Mg3MoN4 (Pmn21), Mo on N's site, site 2a at 0 0.83 0.14, in equilibrium with the phases into which the crystal would decompose by r²SCAN with HSE06 band edges (remark: further charges may be stable) -> formation energy for EF in the middle of the band gap 7.23 eV